{"compound": "orthorhombic ordered Sc0.25Al0.75N", "space_group": "Amm2, no. 38", "system": "+2% isotropic strain within the (010) plane", "method": "QSGW", "calculated smallest valence-to-conduction band gap at the same k-point [eV]": 5.221}
{"compound": "cubic CsYbCl3", "method": "MGGAC", "remark": "4f levels left out", "calculated smallest valence-to-conduction band gap at the same k-point [eV]": 7.090}
{"compound": "tetragonal B1 O4 V1", "space_group": "I41/amd, no. 141", "system": "using the BTaO4 cell parameters", "method": "r²SCAN", "calculated smallest valence-to-conduction band gap at the same k-point [eV]": 1.005}
{"compound": "trigonal C4 Ge3 Ti1", "space_group": "P3m1, no. 156", "method": "HSE", "calculated smallest valence-to-conduction band gap at the same k-point [eV]": 2.411}
{"compound": "ramsdellite-type TiO2", "system": "-1.2% isotropic strain within the (100) plane", "method": "GGA-PBEsol", "calculated smallest valence-to-conduction band gap at the same k-point [eV]": 2.721, "experiment": "unstrained TiO2 (anatase, I41/amd): smallest direct gap 3.5 eV"}
{"compound": "tetragonal As2 Ga4 N1 Sb1", "space_group": "I-42m, no. 121", "system": "external pressure of 0.5 GPa", "method": "HSE", "calculated smallest valence-to-conduction band gap at the same k-point [eV]": 1.031}
{"compound": "tetragonal F4 O2 Rb2 Te1", "space_group": "I4/m, no. 87", "system": "-0.8% [001] uniaxial strain", "method": "HSE", "calculated smallest valence-to-conduction band gap at the same k-point [eV]": 5.334}
{"compound": "rhombohedral Bi1 F6 Ga1", "space_group": "R-3, no. 148", "system": "+1% (11-20) biaxial strain, out-of-plane dimension fixed", "method": "HSE", "calculated smallest valence-to-conduction band gap at the same k-point [eV]": 6.690, "ΔE vs. the undeformed cell [meV per atom]": 0.444, "average in-plane stress (tensile positive) [GPa]": 0.500}
{"compound": "trigonal O9 Sr3 Ti2 Zr1", "space_group": "P-3m1, no. 164", "method": "GW (G0W0@HSE06)", "calculated smallest valence-to-conduction band gap at the same k-point [eV]": 4.483}
{"compound": "rhombohedral ordered Mg0.4Cd0.6S", "space_group": "R3m, no. 160", "system": "+0.75% isotropic strain within the (0001) plane", "method": "MN15", "calculated smallest valence-to-conduction band gap at the same k-point [eV]": 4.012}
{"compound": "orthorhombic O3 Sb2", "space_group": "Fdd2, no. 43", "method": "HISS", "calculated smallest valence-to-conduction band gap at the same k-point [eV]": 4.755, "experiment": "O3 Sb2 (orthorhombic, Pccn): optical gap 3.3 eV"}
{"compound": "AtCl3", "space_group": "Cmc21", "method": "DD-r2SCANH", "calculated smallest valence-to-conduction band gap at the same k-point [eV]": 2.807}
{"compound": "orthorhombic S1 Se2 Te1 Zn4", "space_group": "Pmm2, no. 25", "system": "under +2.4% shear between [100] and [010]", "method": "r²SCAN", "calculated smallest valence-to-conduction band gap at the same k-point [eV]": 1.555}
{"compound": "KHgInBr6", "space_group": "P312", "method": "DD-PBE0", "calculated smallest valence-to-conduction band gap at the same k-point [eV]": 4.363}
{"compound": "hexagonal Au2 Ga1 In1 O4", "space_group": "P-6m2, no. 187", "method": "HSE", "calculated smallest valence-to-conduction band gap at the same k-point [eV]": 2.584}
{"compound": "trigonal Ag1 As2 Cd1 La1", "space_group": "P3m1, no. 156", "method": "HSE", "calculated smallest valence-to-conduction band gap at the same k-point [eV]": 1.043, "reciprocal of the direction-averaged inverse hole effective mass [m0]": 0.174}